substitutional Mo–V_Al pair diffusion along the Σ3 (112)[1-10] symmetric tilt grain boundary in CsCl-type IrAl by RPBE (remark: not checked against measurements; a path might leave an antisite behind; not relaxed in its magnetic state) → diffusion barrier along [11-1] 3.53 eV, migration barrier along the easiest direction, referenced to bulk -0.67 eV, migration barrier in the easiest direction minus the bulk's, plus the segregation energy -1.28 eV
gas-phase protolysis InCp + CH3C(O)OH → In(CH3C(O)O) + CpH by r2SCAN-D4//ωB97X-D3(BJ) → reaction enthalpy ΔH_r (298 K) 1.8 kJ/mol